DFT results

- tetragonal CaMgPd5P2 [P4/mmm, no. 123]: r²SCAN Mg quadrupolar coupling magnitude 0.597 MHz, highest ν_NQR(Mg) 0.179 MHz, Vzz(P) 5.16 ×10²¹ V/m², P-site field-gradient asymmetry parameter 0.00
- monoclinic ScIn2F5 [C2/c, no. 15]: r²SCAN In quadrupolar coupling magnitude 136 MHz, highest ν_NQR(In) 21.2 MHz
- triclinic K2ZnPu3O12 [P-1, no. 2]: r2SCAN+U Zn quadrupolar coupling magnitude 8.38 MHz, highest ν_NQR(Zn) 2.42 MHz
- orthorhombic TiRhPdCu [Pmmm, no. 47]: r²SCAN Cu quadrupolar coupling magnitude 15.2 MHz, highest ν_NQR(Cu) 7.77 MHz
- orthorhombic Cs2RbAgCl4 [Cmcm, no. 63]: r2SCAN+rVV10 Rb quadrupolar coupling magnitude 6.95 MHz, highest ν_NQR(Rb) 3.53 MHz, Vzz(Ag) -1.27 ×10²¹ V/m², Ag-site field-gradient asymmetry parameter 0.43
- monoclinic Ta2RuPt6 [C2/m, no. 12]: r²SCAN Ru quadrupolar coupling magnitude 58.0 MHz, highest ν_NQR(Ru) 17.0 MHz
- PuNBr [P4/nmm]: r2SCAN+rVV10 Br quadrupolar coupling magnitude 32.2 MHz, highest ν_NQR(Br) 16.1 MHz
- hexagonal TiTaGaC [P-6m2, no. 187]: r²SCAN Ta quadrupolar coupling magnitude 759 MHz, highest ν_NQR(Ta) 163 MHz, Vzz(C) 0.19 ×10²¹ V/m², C-site field-gradient asymmetry parameter 0.00
- monoclinic RbSi3BO8 [C2, no. 5]: r²SCAN B quadrupolar coupling magnitude 0.108 MHz, highest ν_NQR(B) 0.060 MHz
- monoclinic Au6Ga2Ge [C2/m, no. 12]: r²SCAN Ge quadrupolar coupling magnitude 25.8 MHz, highest ν_NQR(Ge) 4.21 MHz
- tetragonal RbNa(SH)2 [I4/m, no. 87]: r²SCAN Na quadrupolar coupling magnitude 1.50 MHz, highest ν_NQR(Na) 0.751 MHz, Vzz(H) 2.11 ×10²¹ V/m², H-site field-gradient asymmetry parameter 0.01, H quadrupolar coupling magnitude 0.146 MHz, highest ν_NQR(H) 0.110 MHz
- NaIn2AlCl6 [P-3m1]: r2SCAN+rVV10 In quadrupolar coupling magnitude 23.6 MHz, highest ν_NQR(In) 3.93 MHz, Vzz(Al) -0.015 ×10²¹ V/m², Al-site field-gradient asymmetry parameter 0.00, Al quadrupolar coupling magnitude 0.053 MHz, highest ν_NQR(Al) 0.016 MHz
- tetragonal MgTiCu4 [P4/mmm, no. 123]: r²SCAN Ti quadrupolar coupling magnitude 6.88 MHz, highest ν_NQR(Ti) 1.47 MHz
- orthorhombic LaNiIn3 [Pnma, no. 62]: r²SCAN Ni quadrupolar coupling magnitude 5.38 MHz, highest ν_NQR(Ni) 2.81 MHz
- trigonal ScPd2ZnGa2 [P-3m1, no. 164]: r²SCAN Pd quadrupolar coupling magnitude 88.7 MHz, highest ν_NQR(Pd) 26.6 MHz, Vzz(Zn) -0.57 ×10²¹ V/m², Zn-site field-gradient asymmetry parameter 0.00, Zn quadrupolar coupling magnitude 1.68 MHz, highest ν_NQR(Zn) 0.505 MHz
- tetragonal BaMg9Ga2 [I41/amd, no. 141]: r²SCAN Ga quadrupolar coupling magnitude 13.3 MHz, highest ν_NQR(Ga) 6.79 MHz